Simulation summary

low-density non-crystalline InGaZnO₄ (mass density 5.53 g/cm³), O atom (bonded to 2 In and 2 Zn; 3.99 Å from the defect) at interstitial H (charge -1; as a hydroxyl; nearest metals Ga at 2.4 Å, In at 2.6 Å, In at 2.7 Å, Ga at 2.7 Å and Ga at 2.9 Å) by LAK on r2SCAN geometries (remark: such values missed their lab check; a learned potential made the glass; metals trap two of the electrons, and in HSE06 such forms are almost never as stable as charge +1; the sign means little, as η is near 1) => ¹⁷O quadrupolar coupling constant C_Q 0.97 MHz